Calculated properties

Crystal  Space group  Case  Method  Calculated band gap [eV]  measured
SbNS2F6  C2/m  at 2 GPa  r²SCAN+D3(BJ)  2.62  -
In4PdSc5  No. 123  keeping the Sc5PdGe4 lattice  HSE06  0.00  -
Al9Y3N2  P-3m1  -  HSEsol  0.00  -
diarsenic trioxide  No. 160  -  r²SCAN+rVV10  3.46  As2O3 (monoclinic, P21/c): band gap 4.0 eV
CuIO2Sr2  No. 166  -  PBEsol  2.43  -
wurtzite indium(III) antimonide  -  uniaxial strain ε = +2.4% along [0001]  HSE06  0.19  unstrained InSb (cubic, F-43m): band gap 0.18 eV (300 K)
CdPbSSe  No. 160  -  PBE0  2.26  -
SnSiO4  Cc  +3% shear strain between [001] and [010]  r2SCAN  3.67  -
HgMg2S2Se  R3m  -  HSE06  1.62  -
CrRh  No. 221  -  WC  0.00  -
AgGa2PSe2  No. 119  (001) plane strained biaxially by +1%, remaining dimensions unchanged  HSEsol  1.10  -
Cu2MgSSiTe3  No. 7  -  M06-SX  1.92  -